Task: estimate the GFN1-xTB (tight binding) result for rhombohedral bismuth(III) selenide (#166) ((0001)-plane biaxial strain: +2%).
Answer: wavenumber of the lowest-lying optical phonon at the Brillouin zone centre (negative if imaginary) 36.84 1/cm

Task: estimate the SevenNet-l3i5 (machine-learned potential) result for tetragonal CoNi4Si10 (#139).
Answer: wavenumber of the lowest-lying optical phonon at the Brillouin zone centre (negative if imaginary) 62.45 1/cm

Q: What does vdW-DF give for tetragonal BiCuSeO (#129)?
A: The wavenumber of the lowest-lying optical phonon at the Brillouin zone centre (negative if imaginary) is 47.12 1/cm.

Q: What does PBEsol give for zincblende Si0.5Ge0.5 ((001)-plane biaxial strain: +1%)?
A: The wavenumber of the lowest-lying optical phonon at the Brillouin zone centre (negative if imaginary) is 401.0 1/cm.

Q: What does optB88-vdW give for rhombohedral MoSTe (#160)?
A: The wavenumber of the lowest-lying optical phonon at the Brillouin zone centre (negative if imaginary) is 154.5 1/cm.

Task: estimate the PET-OMat-S (machine-learned potential) result for CoRuGeSi (P4mm).
Answer: wavenumber of the lowest-lying optical phonon at the Brillouin zone centre (negative if imaginary) 120.6 1/cm

Q: What does PBE give for trigonal ordered In0.5Ga0.5N (#156)?
A: The wavenumber of the lowest-lying optical phonon at the Brillouin zone centre (negative if imaginary) is 65.73 1/cm.

Q: What does r2SCAN give for FeSi-type ruthenium monosilicide (#198) ((001)-plane biaxial strain: -1.5%)?
A: The wavenumber of the lowest-lying optical phonon at the Brillouin zone centre (negative if imaginary) is 167.5 1/cm.